Simulation summary

1. orthorhombic perovskite SrNbO3, (110)-oriented surface: r2SCAN surface energy per unit area 1.5 J/m2